Computed values

| Compound | Space group | Case | Method | Remark | ²⁹Si isotropic hyperfine coupling constant [MHz] | b(²⁹Si) (A∥ = a + 2b) [MHz] |
|---|---|---|---|---|---|---|
| diamond cubic Si | Fd-3m | interstitial W, charge +1, spin 1/2, about C3v symmetry, nucleus: Si with 4 Si at 2.35 to 2.36 Å, 4.53 Å from the atom with the most spin, mean of 3 alike | HSE06 | sensitive to the k-mesh; the isotropic part lacks core polarization | -8.43 | -0.44 |